Computed values

DyIr2B2 (space group Fddd) / DFT-r2SCAN / permittivity at 633 nm (ε1): 6.7 / permittivity at 633 nm (ε2): 9.9
YGa2Bi (space group P4/mmm) / DFT-r2SCAN / permittivity at 633 nm (ε1): -19 / permittivity at 633 nm (ε2): 28
ZrTa2C2 (space group Immm) / DFT-r2SCAN / permittivity at 633 nm (ε1): 5.9 / permittivity at 633 nm (ε2): 16
La2Pd4AgAs3 (space group P-4m2) / DFT-r2SCAN / permittivity at 633 nm (ε1): 3.2 / permittivity at 633 nm (ε2): 12